Relaxed structures from a DFT study of these cases:
- a regular Si-Si bond with added Cl near the interface of Si4O5N2 on Si(001)
- a regular Si-Si bond near the interface of Si4O5N2 on Si(001)

They can include metastable forms and reference structures, such as a clean host or a free molecule. Learned potentials proposed many of the starting structures, and made any amorphous part.

A periodic cell (ClH6N22O54Si154, net moment 1 μB), relaxed in r2SCAN:
237
Lattice="11.5491 0 0 0 11.5491 0 -0.5436 -0.5228 28.8671" pbc="T T T"
O 10.912 7.287 0.173
O 0.392 11.347 0.311
O 3.304 11.324 0.34
Si 10.297 11.423 0.498
Si 2.191 3.556 0.644
Si 9.296 3.845 0.562
O 5.144 6.022 0.596
Si 4.949 11.253 0.626
Si 4.572 7.535 0.655
Si 5.189 3.28 0.817
Si 9.466 7.446 1.004
Si 2.27 7.585 1.011
Si 1.843 11.349 1.124
Si 9.558 1.791 1.814
O 5.551 8.068 1.847
Si 5.466 5.229 2.036
Si 1.789 5.523 2.022
Si 9.547 9.578 1.962
Si 5.486 1.458 2.136
Si 1.832 1.829 2.234
Si 9.375 5.514 2.23
Si 5.531 9.659 2.292
Si 1.814 9.415 2.381
Si 7.581 1.719 3.262
Si 11.35 1.858 3.411
Si 7.386 5.597 3.415
Si 11.4 5.554 3.426
Si 7.614 9.649 3.393
Si 3.644 5.553 3.502
Si 11.333 9.455 3.513
Si 3.694 1.719 3.625
Si 3.682 9.56 3.741
Si 7.492 3.645 4.735
Si 7.494 7.604 4.704
Si 7.579 -0.067 4.819
Si 11.353 7.495 4.812
Si 11.36 11.445 4.786
Si 3.693 3.679 4.913
Si 11.375 3.7 4.862
Si 3.694 7.505 4.874
Si 3.638 11.443 5.052
Si 9.403 7.528 6.134
Si 9.472 -0.106 6.191
Si 1.744 3.675 6.234
Si 5.637 3.664 6.211
Si 9.411 3.695 6.161
Si 1.733 7.529 6.185
Si 5.636 7.55 6.183
Si 5.654 11.424 6.22
Si 1.665 11.432 6.255
Si 5.64 5.617 7.546
Si 9.417 5.623 7.536
Si 1.711 9.47 7.535
Si 5.613 9.478 7.547
Si 9.44 9.477 7.503
Si 1.723 1.777 7.615
Si 5.619 1.765 7.594
Si 9.452 1.791 7.571
Si 1.743 5.619 7.573
Si 3.676 1.748 8.926
Si 7.532 1.757 8.94
Si 3.694 5.625 8.913
Si 7.527 5.62 8.938
Si 11.353 5.622 8.918
Si 3.651 9.493 8.872
Si 7.534 9.489 8.902
Si 11.353 9.484 8.893
Si 11.362 1.775 8.957
Si -0.172 7.58 10.25
Si 3.662 7.588 10.247
Si -0.171 -0.167 10.305
Si 3.659 -0.171 10.289
Si 7.517 -0.16 10.313
Si -0.173 3.69 10.294
Si 3.68 3.674 10.264
Si 7.519 3.679 10.274
Si 7.523 7.574 10.257
Si 9.436 3.63 11.616
Si 1.767 3.652 11.646
Si 5.597 3.684 11.632
Si 1.743 7.566 11.637
Si 9.458 7.583 11.591
Si 5.588 7.659 11.602
Si 1.76 -0.174 11.692
Si 5.566 -0.157 11.671
Si 9.454 -0.164 11.664
Si 9.482 5.607 12.828
Si 5.532 5.698 12.843
Si 1.752 5.602 12.942
Si 5.551 1.767 13.029
Si 9.438 9.465 13.02
Si 1.754 1.746 13.072
Si 9.449 1.741 13.05
Si 1.811 9.454 13.077
Si 5.609 9.519 13.106
Si 7.52 5.758 14.042
Si -0.21 5.432 14.241
Si 3.681 5.705 14.293
Si -0.181 9.382 14.348
Si 7.486 1.697 14.384
Si -0.186 1.67 14.455
Si 3.67 1.838 14.474
Si 3.717 9.492 14.541
Si 7.573 9.593 14.483
Si 7.356 3.837 15.278
Si -0.126 7.361 15.515
Si 7.532 7.532 15.586
Si -0.23 3.611 15.819
Si 3.602 3.874 15.759
Si -0.189 11.225 15.78
Si 3.767 -0.08 15.868
Si 3.749 7.492 15.868
Si 7.652 -0.074 16.026
Si 9.111 3.857 16.747
Si 5.663 4.41 16.798
Si 9.493 7.08 16.784
H 1.329 1.586 16.867
Si 1.685 6.932 16.928
Si 1.707 0.145 17.01
Si 5.794 6.774 16.962
Si 1.667 4.461 17.119
Si 5.68 -0.137 17.37
N 9.302 5.424 17.415
Si 9.705 -0.064 17.472
O 8.411 2.738 17.77
Cl 3.586 2.173 17.862
O 1.38 7.89 18.23
O 5.351 10.015 18.229
O 6.099 3.816 18.294
N 9.757 7.634 18.418
N 5.972 1.12 18.541
O 10.277 1.088 18.519
O 6.293 6.965 18.515
O 9.455 10.225 18.457
Si 7.024 2.502 18.617
O 1.751 3.969 18.683
Si 9.683 6.009 18.965
Si 1.88 -0.023 19.371
Si 9.381 8.938 19.435
O 11.103 5.459 19.498
O 3.42 8.656 19.624
Si 4.434 9.936 19.602
N 3.587 -0.114 19.655
Si 4.523 1.393 19.703
Si 1.809 8.395 19.706
N 1.058 1.52 19.94
Si 7.126 7.076 19.906
Si 10.888 1.332 20.03
N 7.799 8.672 20.037
O 7.51 2.371 20.148
Si 1.902 3.101 20.084
N 8.464 5.932 20.137
N 1.192 10.015 20.055
N 3.454 2.583 20.651
O 1.335 7.121 20.684
Si 0.427 5.719 20.848
O 10.378 9.038 20.762
O 7.585 -0.291 20.856
O 10.617 0.011 20.916
O 10.163 2.509 20.887
H 6.123 6.855 20.947
O 5.428 9.707 20.858
O 1.284 4.318 21.09
Si 7.03 9.763 21.1
Si 7.057 1.212 21.227
Si -0.094 10.209 21.178
N 5.381 1.238 21.294
Si 9.002 5.651 21.741
N 10.725 5.908 22.049
H 2.97 0.505 22.105
Si 3.902 1.639 22.063
O 8.638 4.16 22.237
Si 9.256 2.67 22.251
O 8.001 1.658 22.475
O 8.077 6.682 22.584
O 7.338 9.274 22.633
O 0.534 10.368 22.68
Si 7.226 7.821 23.333
O 5.635 7.442 23.38
O 10.191 2.45 23.549
O 3.973 2.045 23.659
H 1.282 4.787 23.709
Si 10.946 6.174 23.731
O 10.779 7.755 24.096
Si 1.008 10.894 24.163
H 7.073 4.379 24.349
N 0.852 5.475 24.315
O 2.514 -0.069 24.381
O 3.221 8.101 24.351
O 9.647 5.535 24.487
O 0.052 0.553 24.64
Si 4.702 7.523 24.696
Si 3.587 1.042 24.905
Si 10.486 1.677 24.928
N 7.827 7.75 24.94
N 0.874 9.491 25.139
N 7.105 4.953 25.181
Si 8.379 6.089 25.328
O 4.909 0.263 25.435
O 4.595 6.038 25.385
Si 10.902 8.766 25.36
O 9.784 9.925 25.45
O 9.204 0.938 25.598
Si 2.189 8.509 25.555
N 5.374 8.628 25.834
O 10.997 2.793 25.974
Si 1.345 5.556 25.963
Si 7.057 8.838 26.047
N 7.271 10.56 26.037
O 3.033 1.948 26.136
Si 5.727 5.153 26.17
O 1.809 7.082 26.233
Si 8.896 11.035 26.241
O 2.47 4.474 26.4
Si 5.929 -0.076 26.658
O 10.877 7.928 26.743
O 2.951 9.383 26.675
N 5.092 3.679 26.798
Si 3.398 3.286 27.003
N 0 5.263 27.013
N 8.863 6.161 26.958
Si 4.449 9.109 27.179
O 6.49 1.302 27.309
Si -0.402 3.622 27.339
O 6.285 6.038 27.428
Si 10.455 6.517 27.43
O 7.446 8.389 27.57
O 9.222 11.037 27.84
Si 6.074 2.758 27.922
N 5.098 10.544 27.893
Si 7.618 6.801 27.953
O 0.71 2.833 28.201
O 4.377 7.9 28.236
O 9.884 3.597 28.32
O 7.422 3.454 28.488
H 1.204 7.311 28.526
N 3.184 2.985 28.727

A periodic cell (ClH6N22O54Si154, charge +1), relaxed in r2SCAN:
237
Lattice="11.5491 0 0 0 11.5491 0 -0.5436 -0.5228 28.8671" pbc="T T T"
O 10.91 7.295 0.155
O 0.401 11.349 0.295
O 3.309 11.324 0.322
Si 10.307 11.417 0.491
Si 9.297 3.844 0.575
O 5.163 6.02 0.591
Si 4.949 11.244 0.636
Si 2.197 3.559 0.658
Si 4.575 7.527 0.654
Si 5.204 3.285 0.831
Si 9.467 7.443 0.998
Si 2.274 7.585 1.006
Si 1.85 11.35 1.116
Si 9.561 1.785 1.806
O 5.55 8.065 1.845
Si 9.55 9.578 1.948
Si 5.478 5.235 2.039
Si 1.788 5.525 2.013
Si 5.487 1.454 2.135
Si 1.839 1.823 2.23
Si 9.374 5.516 2.228
Si 5.531 9.656 2.292
Si 1.819 9.419 2.37
Si 7.585 1.717 3.259
Si 11.353 1.854 3.405
Si 7.389 5.606 3.416
Si 11.403 5.556 3.416
Si 7.618 9.65 3.382
Si 3.645 5.557 3.494
Si 11.337 9.452 3.501
Si 3.698 1.72 3.629
Si 3.684 9.562 3.739
Si 7.497 3.648 4.725
Si 7.498 7.609 4.696
Si 7.582 -0.07 4.812
Si 11.379 3.702 4.846
Si 11.356 7.494 4.795
Si 11.361 11.442 4.775
Si 3.696 3.686 4.906
Si 3.694 7.506 4.863
Si 3.641 11.443 5.051
Si 9.416 3.703 6.147
Si 9.411 7.524 6.116
Si 9.475 -0.112 6.186
Si 1.743 3.682 6.225
Si 5.642 3.674 6.203
Si 1.731 7.527 6.173
Si 5.637 7.55 6.168
Si 1.663 11.43 6.247
Si 5.66 11.42 6.218
Si 9.456 1.799 7.549
Si 5.647 5.627 7.541
Si 9.42 5.63 7.526
Si 1.706 9.464 7.522
Si 5.617 9.466 7.539
Si 9.448 9.461 7.49
Si 1.72 1.781 7.599
Si 5.626 1.771 7.578
Si 1.741 5.627 7.567
Si 3.678 1.756 8.901
Si 7.541 1.776 8.92
Si 11.359 1.783 8.941
Si 3.696 5.633 8.902
Si 7.536 5.636 8.933
Si 11.351 5.633 8.915
Si 3.647 9.482 8.854
Si 7.545 9.455 8.887
Si 11.354 9.472 8.889
Si 3.661 -0.172 10.247
Si 7.542 -0.172 10.241
Si 3.684 3.679 10.246
Si 3.658 7.59 10.249
Si -0.181 -0.166 10.279
Si -0.18 3.698 10.28
Si 7.525 3.7 10.263
Si -0.18 7.582 10.271
Si 7.533 7.564 10.297
Si 1.759 -0.175 11.641
Si 5.603 -0.174 11.569
Si 9.438 -0.168 11.631
Si 1.767 3.659 11.617
Si 5.599 3.701 11.612
Si 9.438 3.661 11.611
Si 1.742 7.559 11.65
Si 5.571 7.643 11.621
Si 9.472 7.591 11.652
Si 5.624 1.725 12.915
Si 9.503 5.6 12.893
Si 5.503 5.683 12.89
Si 1.746 1.743 13.015
Si 9.407 1.744 12.993
Si 1.744 5.581 12.957
Si 1.801 9.477 13.052
Si 9.435 9.513 13.06
Si 5.647 9.559 13.055
Si 7.508 5.772 14.05
Si 3.749 1.759 14.293
Si -0.168 5.414 14.319
Si -0.23 1.663 14.352
Si 7.475 1.71 14.364
Si 3.626 5.669 14.364
Si -0.161 9.46 14.37
Si 3.749 9.547 14.442
Si 7.547 9.634 14.513
Si 7.302 3.844 15.27
Si -0.186 7.41 15.501
Si 7.503 7.552 15.59
Si 3.639 3.661 15.663
Si -0.18 -0.206 15.815
Si 3.73 -0.046 15.799
Si 11.221 3.497 15.82
Si 3.791 7.612 15.786
Si 7.605 -0.009 16.07
Si 1.732 2.785 16.82
Si 9.014 3.84 16.759
Si 5.595 4.43 16.795
Si 9.452 7.095 16.785
Si 1.704 7.531 16.825
Si 1.741 0.379 17.008
Si 5.751 6.805 16.952
Si 5.551 -0.018 17.329
N 9.237 5.424 17.386
Si 9.675 -0.035 17.487
O 8.263 2.766 17.815
Cl 2.062 5.752 17.844
O 1.294 8.507 18.067
O 5.297 10.125 18.204
H 3.073 3.83 18.426
O 5.987 3.951 18.357
N 9.757 7.612 18.433
N 5.621 1.347 18.487
O 2.33 3.209 18.53
O 6.246 6.972 18.51
O 9.481 10.222 18.451
O 10.231 1.118 18.563
Si 6.865 2.606 18.648
Si 9.624 5.976 18.937
Si 1.817 0.02 19.378
O 11.023 5.35 19.447
Si 9.376 8.934 19.429
N 3.527 -0.081 19.647
Si 1.719 8.552 19.639
O 3.35 8.703 19.603
Si 4.39 9.954 19.566
Si 4.546 1.295 19.879
Si 7.096 7.07 19.897
N 0.988 1.514 20.031
N 7.782 8.666 20.009
Si 10.8 1.35 20.082
N 8.422 5.907 20.123
N 1.138 10.129 20.116
O 7.373 2.342 20.151
Si 1.94 2.941 20.207
O 1.214 7.186 20.457
N 3.494 2.489 20.736
Si 0.389 5.745 20.724
O 7.572 -0.299 20.795
O 1.367 4.362 20.812
O 10.356 9.068 20.769
O 5.402 9.72 20.801
O 10.115 2.562 20.906
H 6.095 6.866 20.943
O 10.518 0.049 20.985
Si 7.008 9.752 21.068
Si -0.161 10.262 21.236
Si 7.07 1.177 21.265
N 5.394 1.114 21.406
Si 8.995 5.66 21.728
N 10.753 5.881 21.997
H 2.984 0.426 22.176
Si 3.93 1.543 22.19
Si 9.244 2.705 22.298
O 8.602 4.182 22.255
O 8.015 1.653 22.482
O 8.1 6.738 22.534
O 7.305 9.292 22.603
O 0.49 10.409 22.717
Si 7.226 7.838 23.324
O 5.641 7.442 23.368
O 10.194 2.472 23.57
O 3.971 2.029 23.732
Si 10.967 6.179 23.701
H 1.178 4.658 23.779
O 10.819 7.764 24.045
Si 0.992 10.908 24.21
H 7.063 4.399 24.312
N 0.861 5.467 24.297
O 3.228 8.105 24.339
O 2.504 -0.065 24.414
O 9.642 5.559 24.425
O 0.058 0.586 24.669
Si 4.706 7.518 24.692
N 7.842 7.759 24.918
Si 3.576 1.018 24.992
Si 10.476 1.691 24.961
N 0.876 9.491 25.147
N 7.107 4.958 25.152
Si 8.384 6.089 25.31
Si 10.901 8.76 25.335
O 4.598 6.027 25.363
O 9.791 9.929 25.411
O 4.908 0.24 25.463
O 9.189 0.934 25.586
Si 2.2 8.511 25.552
N 5.382 8.616 25.83
O 10.972 2.811 25.995
Si 1.349 5.552 25.962
Si 7.063 8.831 26.043
N 7.276 10.551 26.031
O 3.021 1.936 26.194
Si 5.731 5.143 26.157
O 1.807 7.08 26.206
Si 8.902 11.023 26.234
O 2.475 4.465 26.38
Si 5.943 -0.091 26.685
O 10.866 7.911 26.702
O 2.965 9.382 26.665
N 5.097 3.671 26.79
N 8.87 6.144 26.933
Si 3.402 3.297 27.032
N 0.011 5.263 27.012
Si 4.46 9.096 27.184
O 6.494 1.296 27.315
Si -0.391 3.629 27.368
O 6.293 6.032 27.405
Si 10.456 6.511 27.42
O 7.465 8.374 27.555
O 9.242 11.022 27.822
Si 6.084 2.757 27.929
Si 7.627 6.784 27.943
N 5.114 10.524 27.904
O 0.736 2.831 28.194
O 4.378 7.877 28.222
O 9.91 3.62 28.359
O 7.445 3.45 28.462
H 1.211 7.311 28.518
N 3.196 3.006 28.746

A periodic cell (ClH6N22O54Si154, net moment 1 μB), relaxed in r2SCAN:
237
Lattice="11.5491 0 0 0 11.5491 0 -0.5436 -0.5228 28.8671" pbc="T T T"
O 10.912 7.292 0.168
O 0.397 11.349 0.297
O 3.307 11.324 0.323
Si 10.303 11.418 0.498
Si 2.198 3.556 0.648
Si 9.299 3.844 0.571
O 5.152 6.023 0.587
Si 4.574 7.534 0.649
Si 4.95 11.252 0.622
Si 5.2 3.282 0.821
Si 9.466 7.447 1.005
Si 2.274 7.586 1.01
Si 1.847 11.35 1.116
Si 9.563 1.788 1.809
O 5.557 8.069 1.835
Si 5.473 5.234 2.032
Si 1.792 5.523 2.015
Si 9.553 9.579 1.959
Si 5.49 1.456 2.13
Si 1.838 1.826 2.227
Si 9.375 5.515 2.229
Si 5.537 9.661 2.282
Si 1.819 9.42 2.373
Si 7.586 1.718 3.26
Si 11.355 1.857 3.408
Si 7.388 5.602 3.416
Si 11.403 5.556 3.423
Si 7.618 9.65 3.387
Si 3.648 5.556 3.497
Si 11.34 9.452 3.51
Si 3.699 1.722 3.623
Si 3.69 9.563 3.732
Si 7.498 3.646 4.732
Si 7.499 7.607 4.702
Si 7.585 -0.069 4.816
Si 11.356 7.495 4.809
Si 11.365 11.445 4.779
Si 3.701 3.684 4.907
Si 11.38 3.701 4.856
Si 3.699 7.508 4.864
Si 3.644 11.446 5.043
Si 9.408 7.529 6.135
Si 9.479 -0.109 6.19
Si 1.749 3.68 6.23
Si 5.644 3.668 6.21
Si 9.416 3.698 6.159
Si 1.739 7.529 6.179
Si 5.638 7.549 6.176
Si 1.672 11.432 6.246
Si 5.658 11.423 6.216
Si 5.649 5.622 7.547
Si 9.42 5.626 7.539
Si 1.716 9.471 7.525
Si 5.614 9.475 7.54
Si 9.446 9.476 7.509
Si 1.73 1.778 7.604
Si 5.627 1.764 7.588
Si 9.457 1.791 7.567
Si 1.749 5.625 7.572
Si 3.683 1.75 8.918
Si 7.537 1.759 8.939
Si 11.372 1.777 8.949
Si 3.701 5.629 8.913
Si 7.533 5.627 8.945
Si 11.359 5.629 8.92
Si 3.653 9.491 8.867
Si 7.53 9.483 8.899
Si 11.368 9.482 8.893
Si -0.163 -0.164 10.299
Si 3.664 -0.172 10.279
Si 7.512 -0.166 10.305
Si -0.167 3.691 10.286
Si 3.689 3.673 10.259
Si 7.521 3.68 10.276
Si -0.16 7.587 10.263
Si 3.667 7.592 10.252
Si 7.531 7.58 10.274
Si 9.453 -0.181 11.643
Si 9.445 3.637 11.606
Si 1.776 3.655 11.634
Si 5.597 3.688 11.635
Si 9.473 7.609 11.608
Si 5.588 7.66 11.613
Si 1.773 -0.175 11.685
Si 5.561 -0.148 11.668
Si 1.757 7.554 11.655
Si 9.508 5.618 12.814
Si 5.542 5.696 12.858
Si 9.42 1.725 13.006
Si 5.544 1.772 13.039
Si 1.775 5.58 12.966
Si 1.748 1.752 13.06
Si 1.809 9.458 13.08
Si 5.625 9.533 13.107
Si 9.462 9.49 13.061
Si 7.55 5.784 14.013
Si -0.193 5.417 14.244
Si 3.701 5.688 14.334
Si -0.216 1.633 14.38
Si 7.487 1.709 14.371
Si -0.147 9.393 14.401
Si 3.652 1.83 14.483
Si 3.723 9.48 14.52
Si 7.574 9.634 14.501
Si 7.399 3.857 15.235
Si -0.129 7.334 15.535
Si 7.557 7.555 15.559
Si 11.192 3.533 15.702
Si -0.183 -0.266 15.813
Si 3.721 -0.095 15.841
Si 3.701 3.845 15.805
Si 3.755 7.51 15.876
Si 7.626 -0.019 16.06
Si 9.093 3.836 16.743
Si 5.748 4.467 16.758
Si 9.484 7.065 16.776
Si 5.822 6.817 16.921
H 1.687 1.681 17.026
Si 1.685 6.989 16.958
Si 1.73 0.184 17.051
Si 5.579 -0.038 17.317
N 9.299 5.403 17.414
Si 9.686 -0.05 17.484
Si 2.38 4.745 17.578
O 8.345 2.702 17.74
O 1.343 7.985 18.223
O 5.368 10.12 18.226
O 6.154 3.958 18.299
N 5.654 1.358 18.425
O 6.397 7.016 18.446
N 9.759 7.621 18.413
O 10.258 1.093 18.548
O 1.762 3.569 18.538
O 9.473 10.22 18.462
Si 6.945 2.576 18.585
Si 9.705 5.992 18.949
Cl 3.714 5.603 19.005
Si 1.839 -0.046 19.397
Si 9.391 8.926 19.428
O 11.14 5.452 19.466
N 3.563 -0.085 19.618
O 3.407 8.702 19.598
Si 4.43 9.959 19.57
Si 1.799 8.41 19.712
Si 4.538 1.342 19.789
Si 7.157 7.064 19.874
N 1.026 1.454 20.026
N 7.81 8.664 20.04
Si 10.849 1.302 20.063
O 7.445 2.298 20.089
Si 1.874 3.011 20.075
N 8.492 5.916 20.129
N 1.184 10.016 20.103
N 3.461 2.524 20.576
O 1.328 7.128 20.679
O 7.563 -0.301 20.819
Si 0.44 5.714 20.829
O 10.382 9.011 20.765
O 5.417 9.719 20.829
O 10.554 -0.019 20.94
O 10.14 2.501 20.901
H 6.125 6.822 20.884
O 1.311 4.298 20.997
Si 7.022 9.746 21.085
Si 7.059 1.19 21.231
Si -0.122 10.198 21.207
N 5.378 1.194 21.333
Si 9.012 5.649 21.737
N 10.744 5.877 22.039
H 2.934 0.501 22.096
Si 3.886 1.615 22.076
O 8.623 4.161 22.237
Si 9.251 2.677 22.271
O 7.992 1.662 22.463
O 8.087 6.698 22.556
O 7.317 9.278 22.623
O 0.509 10.382 22.701
Si 7.226 7.819 23.325
O 5.637 7.433 23.368
O 3.949 2.053 23.647
O 10.18 2.448 23.564
H 1.25 4.729 23.742
Si 10.958 6.168 23.726
O 10.8 7.752 24.081
Si 1.001 10.901 24.182
H 7.075 4.383 24.337
N 0.86 5.467 24.314
O 3.223 8.099 24.34
O 2.513 -0.06 24.372
O 9.644 5.54 24.464
O 0.06 0.57 24.66
Si 4.704 7.518 24.688
Si 3.581 1.046 24.915
N 7.833 7.75 24.927
Si 10.482 1.681 24.95
N 0.877 9.494 25.142
N 7.108 4.955 25.17
Si 8.382 6.089 25.323
O 4.914 0.276 25.42
O 4.598 6.033 25.373
Si 10.904 8.763 25.352
O 9.787 9.924 25.432
Si 2.196 8.51 25.549
O 9.2 0.932 25.601
N 5.376 8.624 25.822
O 10.982 2.806 25.983
Si 1.349 5.556 25.969
Si 7.058 8.836 26.038
N 7.27 10.557 26.023
O 3.03 1.958 26.133
Si 5.731 5.15 26.166
O 1.809 7.084 26.221
Si 8.897 11.025 26.241
O 2.478 4.477 26.398
Si 5.931 -0.076 26.652
O 10.876 7.924 26.729
O 2.959 9.388 26.659
N 5.098 3.677 26.792
N 8.868 6.159 26.949
Si 3.403 3.292 27.013
N 0.006 5.266 27.014
Si 4.454 9.107 27.174
O 6.492 1.303 27.298
Si -0.395 3.628 27.355
O 6.291 6.039 27.416
Si 10.457 6.518 27.43
O 7.452 8.386 27.557
O 9.225 11.02 27.834
Si 6.083 2.758 27.923
N 5.101 10.544 27.881
Si 7.623 6.799 27.951
O 0.728 2.833 28.191
O 4.376 7.892 28.22
O 9.9 3.611 28.341
O 7.439 3.449 28.47
H 1.209 7.311 28.523
N 3.194 2.987 28.728

A periodic cell (ClH6N22O54Si154, charge -1), relaxed in r2SCAN:
237
Lattice="11.5491 0 0 0 11.5491 0 -0.5436 -0.5228 28.8671" pbc="T T T"
O 10.909 7.29 0.161
O 0.397 11.346 0.292
O 3.306 11.321 0.316
Si 10.301 11.411 0.488
Si 2.202 3.55 0.639
Si 9.298 3.839 0.588
O 5.152 6.018 0.593
Si 4.947 11.237 0.628
Si 4.57 7.526 0.657
Si 5.214 3.281 0.828
Si 9.464 7.44 1
Si 2.268 7.592 1.007
Si 1.847 11.349 1.113
Si 9.557 1.78 1.808
O 5.543 8.066 1.848
Si 5.47 5.234 2.042
Si 1.782 5.524 1.997
Si 9.546 9.577 1.952
Si 5.487 1.45 2.13
Si 1.834 1.826 2.22
Si 9.36 5.518 2.236
Si 5.525 9.658 2.295
Si 1.816 9.425 2.377
Si 7.58 1.722 3.261
Si 11.352 1.861 3.402
Si 7.378 5.616 3.423
Si 11.399 5.562 3.411
Si 7.612 9.658 3.388
Si 3.634 5.563 3.49
Si 11.333 9.461 3.507
Si 3.693 1.728 3.62
Si 3.681 9.572 3.745
Si 7.49 3.657 4.728
Si 7.491 7.618 4.705
Si 7.577 -0.058 4.818
Si 11.376 3.711 4.843
Si 11.352 7.5 4.798
Si 11.358 11.456 4.779
Si 3.686 3.694 4.899
Si 3.688 7.513 4.865
Si 3.637 -0.089 5.052
Si 9.414 3.716 6.145
Si 9.407 7.536 6.123
Si 5.653 -0.103 6.225
Si 9.473 -0.09 6.191
Si 1.738 3.695 6.225
Si 5.629 3.69 6.197
Si 1.727 7.54 6.179
Si 5.63 7.564 6.176
Si 1.661 -0.099 6.253
Si 5.639 5.635 7.544
Si 9.418 5.637 7.532
Si 1.703 9.484 7.525
Si 5.609 9.49 7.538
Si 9.447 9.482 7.49
Si 1.715 1.803 7.608
Si 5.615 1.803 7.586
Si 9.452 1.823 7.559
Si 1.738 5.637 7.572
Si 3.671 1.787 8.917
Si 7.532 1.822 8.925
Si 7.529 5.635 8.934
Si 11.35 5.648 8.924
Si 3.69 5.65 8.912
Si 3.643 9.51 8.859
Si 7.54 9.488 8.878
Si 11.351 9.499 8.892
Si 11.356 1.812 8.955
Si 7.524 -0.127 10.226
Si 3.649 7.614 10.249
Si -0.183 -0.138 10.287
Si 3.655 -0.145 10.257
Si -0.178 3.724 10.307
Si 3.679 3.707 10.273
Si 7.526 3.724 10.312
Si -0.179 7.606 10.268
Si 7.525 7.58 10.257
Si 5.6 -0.143 11.577
Si 9.415 -0.107 11.608
Si 9.448 7.613 11.611
Si 5.582 7.657 11.591
Si 1.758 -0.142 11.657
Si 1.766 3.701 11.655
Si 5.586 3.721 11.658
Si 9.454 3.703 11.664
Si 1.739 7.593 11.659
Si 5.496 5.734 12.902
Si 9.53 5.676 12.921
Si 5.594 1.731 12.967
Si 1.753 1.774 13.039
Si 9.439 1.764 13.033
Si 1.752 5.635 12.992
Si 9.371 9.548 12.973
Si 5.646 9.559 13.022
Si 1.79 9.511 13.066
Si 7.512 5.806 14.046
Si -0.265 9.53 14.269
Si -0.189 1.736 14.406
Si 7.481 1.741 14.373
Si 3.717 1.78 14.367
Si -0.15 5.553 14.377
Si 3.639 5.74 14.396
Si 3.787 9.524 14.433
Si 7.537 9.635 14.49
Si 7.315 3.883 15.279
Si -0.133 7.596 15.534
Si 7.506 7.565 15.603
Si 3.666 3.737 15.651
Si -0.183 -0.204 15.775
Si 3.698 -0.093 15.804
Si -0.276 3.604 15.808
Si 3.704 7.64 15.883
Si 7.603 -0.012 16.048
Si 9.065 3.864 16.722
H 1.716 1.826 16.814
Si 5.598 4.449 16.794
Si 9.489 7.127 16.777
Si 1.653 8.424 16.842
Si 1.796 3.347 16.979
Si 5.731 6.822 16.952
Si 1.744 10.859 16.997
Si 5.548 -0.05 17.305
N 9.296 5.444 17.371
Cl 1.902 5.646 17.399
Si 9.685 -0.056 17.46
O 8.296 2.771 17.768
O 5.349 10.082 18.191
O 6.027 3.937 18.337
N 9.766 7.611 18.434
O 1.153 8.093 18.373
O 9.51 10.205 18.446
O 10.225 1.097 18.536
N 5.648 1.319 18.454
O 6.275 6.962 18.506
Si 6.896 2.587 18.6
O 2.244 3.271 18.572
Si 9.695 5.978 18.926
Si 1.836 -0.151 19.38
Si 9.404 8.921 19.43
O 11.087 5.369 19.471
Si 4.422 9.9 19.54
N 3.562 -0.141 19.605
O 3.396 8.634 19.586
Si 4.549 1.268 19.832
Si 1.782 8.379 19.812
Si 7.141 7.037 19.874
Si 10.861 1.268 20.035
N 1.037 1.358 19.98
N 7.812 8.636 20.008
O 7.421 2.295 20.101
Si 1.962 2.88 20.087
N 8.475 5.884 20.111
N 1.24 9.987 20.282
N 3.49 2.405 20.715
O 1.366 7.029 20.703
O 7.597 -0.346 20.784
Si 0.453 5.624 20.781
O 10.373 9.008 20.786
O 5.422 9.671 20.795
O 10.535 -0.038 20.923
O 10.185 2.48 20.892
O 1.327 4.207 20.904
H 6.156 6.822 20.936
Si 7.025 9.713 21.053
Si 7.092 1.141 21.217
Si -0.141 10.197 21.262
N 5.423 1.079 21.366
Si 9.024 5.605 21.71
N 10.765 5.815 22.023
Si 3.943 1.476 22.139
H 3.057 0.31 22.178
O 8.642 4.117 22.228
Si 9.288 2.639 22.254
O 8.045 1.603 22.441
O 8.115 6.651 22.563
O 7.32 9.238 22.594
O 0.394 10.42 22.79
Si 7.24 7.783 23.305
O 5.648 7.401 23.369
O 10.212 2.408 23.557
O 3.972 1.982 23.691
H 1.333 4.771 23.722
Si 10.971 6.133 23.703
O 10.812 7.724 24.055
Si 0.973 10.898 24.245
H 7.078 4.37 24.32
N 0.869 5.442 24.32
O 3.229 8.074 24.346
O 2.494 -0.092 24.427
O 9.668 5.515 24.471
Si 4.711 7.492 24.686
O 0.075 0.577 24.783
N 7.844 7.725 24.914
Si 3.579 1 24.958
Si 10.463 1.673 24.969
N 7.118 4.93 25.16
N 0.875 9.462 25.166
Si 8.396 6.062 25.313
Si 10.9 8.729 25.331
O 4.605 6.004 25.367
O 9.79 9.9 25.415
O 4.906 0.219 25.455
O 9.169 0.908 25.578
Si 2.202 8.488 25.559
N 5.385 8.594 25.823
O 10.895 2.816 26.013
Si 1.358 5.537 25.971
Si 7.066 8.805 26.027
N 7.273 10.527 26.025
O 3.037 1.927 26.168
Si 5.741 5.123 26.157
O 1.826 7.061 26.235
Si 8.898 10.999 26.227
O 2.489 4.455 26.394
Si 5.941 -0.111 26.672
O 10.864 7.894 26.71
O 2.973 9.367 26.664
N 5.109 3.652 26.789
N 8.87 6.124 26.945
Si 3.413 3.275 27.02
N 0.018 5.253 27.021
Si 4.467 9.08 27.177
O 6.491 1.274 27.312
Si -0.397 3.624 27.374
O 6.295 6.012 27.411
Si 10.456 6.496 27.426
O 7.464 8.357 27.545
O 9.236 11.007 27.819
Si 6.096 2.739 27.924
Si 7.627 6.772 27.944
N 5.117 10.509 27.899
O 0.751 2.814 28.165
O 4.387 7.865 28.221
O 7.472 3.421 28.436
O 9.947 3.639 28.42
H 1.206 7.333 28.523
N 3.207 2.987 28.736
